Simulation summary

crystal	case	theory	remark	result
gaseous TaF4(NHMe)	name: tetrafluoro(methylamido)tantalum	G0W0@ωB97X-D3(BJ)//ωB97X-D3(BJ)	not checked against measurements	E_B of occupied level 7 (numbered from the HOMO, degenerate levels grouped) 15.8 eV; E_B of occupied level 8 (numbered from the HOMO, degenerate levels grouped) 15.8 eV; E_B of occupied level 9 (numbered from the HOMO, degenerate levels grouped) 16.2 eV; E_B of occupied level 10 (numbered from the HOMO, degenerate levels grouped) 16.7 eV; E_B of occupied level 11 (numbered from the HOMO, degenerate levels grouped) 17.4 eV; E_B of occupied level 12 (numbered from the HOMO, degenerate levels grouped) 17.6 eV
IrCl(CO)3 on the Al/Ir-terminated (110) surface of IrAl at an initial C2H5 coverage of 3.9 nm⁻²	slab cell with a surface area of 1.02 nm²	RPBE//rev-vdW-DF2	the same calculation in rev-vdW-DF2 missed its lab check on clean surfaces; an adsorbed state may be short-lived; it may split as it lands	adsorption energy relative to that on the clean surface (positive = destabilized) 1.11 eV
SiHI2 adsorbed on Si-terminated NiSi2(111) precovered with 8.7 Cl per nm²	1.15 nm² cell	rev-vdW-DF2	this method missed its lab check on clean surfaces; the surface itself rearranges; an adsorbed state may be short-lived	E_f [HI(g)/SiH4(g)/H2(g) reference] -0.63 eV; adsorption energy relative to that on the clean surface (positive = destabilized) 1.84 eV
B diffusion along the coincidence interface of Ru(0001) with Si-terminated 3C-SiC(111)	periodic interface cell with 4:3 surface cells, 30° between the lattices, SiC strain 1.4% × 1.4%	RPBE	the same calculation in r2SCAN missed its lab check; an idealized interface	interstitial B E_m ∥ [2-1-10] 1.98 eV; interstitial B E_m ∥ [01-10] 1.98 eV
m-HfO2	defect pair of a Ta atom occupying a Hf lattice site and a Ba atom occupying a Hf lattice site, charge -1, atom: Ba with 7 O at 2.36 to 2.59 Å, part of the defect	HSE06 ΔSCF on r2SCAN geometries	such values missed their lab check, which had only other elements	Ba 3d XPS chemical shift vs. Ba on the Hf site (q = -2) 0.27 eV
α-quartz SiO2(0001) with 9.7 geminal silanols per nm²	reaction O-H* + WF6 → O-WF5* + HF (first ligand exchange), A_cell = 1.44 nm²	transition-state theory on r2SCAN+rVV10	this method missed its lab check on barriers; a lower path may exist	log10 of the first-order rate constant in s⁻¹ for barrier crossing from the adsorbed state at 300 °C 4.6; log10 of the first-order rate constant in s⁻¹ for barrier crossing from the adsorbed state at 400 °C 5.5
La,Gd-codoped polar orthorhombic (Pca2_1) Hf0.5Zr0.5O2 with La on 6.25% and Gd on 6.25% of the cation sites and compensating vacancies on 3.12% of the O sites	fully relaxed, one Hf14Zr14La2Gd2O62 SQS, uniform shift-across (SA) switching path through Pbcm, O passing through the cation planes	PBEsol	the same calculation in r2SCAN+rVV10 missed its lab check; real films switch at far lower fields	intrinsic E_c from the steepest slope of the path (forward) 18.3 MV/cm; backward intrinsic coercive field (maximum-slope estimate from the switching path) 29.4 MV/cm
vapor-phase ligand metathesis of NbH2F3 with SiH4 giving NbH3F2 and SiH3F	-	transition-state theory with Eckart tunneling on ωB97M-V//ωB97X-D3(BJ)	not checked against measurements	log10 P_rxn (per collision, T = 100 °C, high-pressure limit) -9.4; log10 P_rxn (per collision, T = 200 °C, high-pressure limit) -8.3; log10 P_rxn (per collision, T = 300 °C, high-pressure limit) -7.5; log10 P_rxn (per collision, T = 400 °C, high-pressure limit) -7.0